Compound & Symmetry & Case & Method & Remark & Result \\
\hline
a shorted capacitor of polar (Pca21) Hf0.5Zr0.5O2 (001) between Mo(110) electrodes & - & 8 cation planes thick, ordered alloy, bcc Mo strained to fit the film, abrupt single-domain model, polarization counted from cubic fluorite, with Ta in place of all the outermost cations and 1/2 O added for each outermost cation at its top interface & r2SCAN+rVV10 & not checked against measurements; such voltages were far off in lab checks, mostly with the wrong sign & built-in potential at zero displacement field (top minus bottom electron barrier) 0.10 V \\
alpha-Al2O3 & - & Fe_Al center, charge -2, spin 3/2, about C3 symmetry, nucleus: O with 4 Al at 1.85 to 1.97 Å, 3.23 Å from the atom with the most spin, mean of 3 alike & HSE06 & - & a_iso(¹⁷O) -0.28 MHz; oxygen-17 anisotropic hyperfine constant b, defined by A∥ = a + 2b -0.38 MHz; nuclear quadrupole coupling constant of ¹⁷O 2.32 MHz; EFG asymmetry parameter η 0.43; net spin within the atom's Voronoi cell 0.003 electrons; p-orbital spin population in the atom's PAW sphere 0.001 electrons \\
bare α-quartz SiO2(0001), closed by siloxane bridges & - & recoil ejection of Si from the surface, T = 0 K, cell area A = 1.44 nm², outward recoil ⊥ surface, Si bound to 4 substrate O atoms, height −0.63 Å relative to the topmost atom & r2SCAN molecular dynamics & not checked against measurements & estimated outward kinetic energy of the ejected Si atom after a recoil of 26.31 eV 0.77 eV; estimated outward kinetic energy of the ejected Si atom after a recoil of 29.42 eV 4.76 eV \\
the aqueous equilibrium [Co(HSO4)(H2O)5]⁺ ⇌ [Co(SO4)(H2O)5] + H⁺ & - & ligand, in any protonation state: sulfate & PBE0-D3(BJ)/SMD//B3LYP-D4 with 12 explicit outer waters & the same calculation in ωB97M-V/SMD missed its lab check; the method's mean absolute error on like measurements is 2.2 log units & ionisation constant pKa at 25 °C -2.7 \\
β-Si3N4(0001) surface with 6.0 NH2/nm² and 6.0 NH/nm² & - & reaction N-H* + N-SiH2I* → (N)2SiH2* + HI (later ligand exchange; following N-H* + SiH2I2 → N-SiH2I* + HI; the grafted Si is bonded to one NH of the surface), 1.50 nm² surface cell & rev-vdW-DF2//r2SCAN+rVV10 & not checked against measurements & overall reaction energy, products separated 1.03 eV; surface reaction energy excluding product desorption 0.12 eV; product desorption energy 0.92 eV \\
reaction MoO2(acac)2* → MoO2(CH3C(O)CHC(CH2)O)(acac)* + H* on Mo(321) & - & acac: acetylacetonate & optB88-vdW//rev-vdW-DF2 & this method puts whole depositions too far uphill & reaction energy for separately adsorbed reactants and products -1.72 eV \\
amorphous In-Zn oxide (In:Zn = 1:1) & - & Zn atom (bonded to 4 O at 1.91 to 2.10 Å), defect-free, quenched sample 4 & r2SCAN & such values missed their lab check; a learned potential made the glass & QCC C_Q for Zn-67 27.2 MHz; EFG asymmetry parameter η 0.31 \\
a-InGaZnO4 functionalized with OH at 6.9 groups/nm² & - & O atom (bonded to H and C, and to Ga of the surface; donating an H bond to O) of intact adsorbed EtOH, adsorption density 0.86 nm⁻² & HSE06 ΔSCF on r2SCAN+rVV10 geometries & its lab check passed, but had no case like this; one small patch, and a learned potential made the glass; the surface is metastable, as it has a lower form & O 1s binding energy (referenced to the vacuum level of the adsorbate-free surface, calibrated to one measured line) 537.54 eV; O 1s relative binding energy (substrate line set to zero) 3.00 eV \\
reaction 13/3 AlH3(N(CH3)3)(g) + TiBr4(g) → Al3Ti(s) + 4/3 AlBr3(g) + 13/3 N(CH3)3(g) + 13/2 H2(g) & - & - & ωB97M(2) with measured sublimation enthalpies and rev-vdW-DF2's formation energy of the solid & the same calculation in ωB97M-V missed its lab check & enthalpy of reaction at 298 K -0.69 eV \\
bare platinum(111) & - & tricarbonyl(trimethylenemethane)ruthenium adsorbed on a full inhibitor layer of bis(dimethylamino)dimethylsilane (bound by SiMe2(NMe2)2 → SiC6H17N2* + ½ H2; 1.2 per nm²), 1.67 nm² supercell & r2SCAN+rVV10 & - & shortest C–Pt distance between the molecule and the surface (C in the molecule, Pt in the surface) 1.95 Å; height of the precursor Ru atom above the topmost heavy atom of the undisturbed layer -2.3 Å; net Bader charge of the adsorbed molecule -0.46 e \\
asymmetric 41.0° grain boundary (1 -11 7)/(3 -3 1) (Σ57) in fcc Cu & - & - & r2SCAN & a lower structure may exist & largest interstitial site radius, center to nearest nucleus 1.96 Å \\
monoclinic ordered Sc0.125Al0.875N & Cm, No. 8 & Si_i center, atomically ordered alloy & DD-RSH-CAM & the guest may have taken a host atom's site; this charge state isn't settled & distance between Si and its nearest neighbor N in the +4 charge state 1.69 Å; distance between Si and its nearest neighbor N in the +3 charge state 1.70 Å \\
gaseous Mo(CO)4(PH3) & - & name: tetracarbonyl(phosphine)molybdenum & binary-encounter-Bethe (BEB) theory on Hartree-Fock orbitals with an ωB97M-V threshold & not checked against measurements; Hartree-Fock's electronic state may differ from DFT's & ionization rate constant K_iz for Maxwellian electrons at T_e = 2 eV 1.4e-15 m³/s; ionization rate constant K_iz for Maxwellian electrons at T_e = 3 eV 7.2e-15 m³/s; ionization rate constant K_iz for Maxwellian electrons at T_e = 5 eV 3.4e-14 m³/s; ionization rate constant K_iz for Maxwellian electrons at T_e = 10 eV 1.5e-13 m³/s \\
H-terminated Si(001)-(2×1) with rebonded SB steps & - & reaction SiHCl3(g) + H* → SiHCl2* + HCl(g) (exchange with a surface group; the two bonds swap partners) at a surface Si atom that is rebonded to a step, 4.73 nm² surface cell & r2SCAN+rVV10 & - & ZPE contribution to the surface reaction barrier E_a, referenced to the adsorbed reactant -0.08 eV; change in the transition-state energy on including ZPE, versus separated reactants -0.07 eV; ZPE contribution to the adsorption energy of the precursor state before reaction 0.02 eV; change in zero-point energy from the separated reactants to the separated products -0.05 eV \\
first intermediate (INT1) in the aqueous reaction of H3PO4 with Si(NHSiH3)(NH2)2-NH2 (silicon nitride cluster model, Si-N scission) & - & 3 further explicit waters, etchant at 1 mol/L, associative path; at this point: adduct & ωB97M-V/SMD//B3LYP-D4 & - & Si-N Wiberg bond order (bond to the leaving group) 0.45; intrinsic atomic orbital partial charge on the central silicon atom 1.72 e; intrinsic atomic orbital (IAO) charge of the departing nitrogen -0.77 e; Wiberg bond order of the new Si–O bond 0.42 \\
cyclo[C(C(CH2)2)CH(O)CHC(CH)CHCH] adsorbed on Ru(0001) & - & - & rev-vdW-DF2 & this method missed its lab check & formation energy (gas-phase references: CH4, H2O, H2) 8.09 eV \\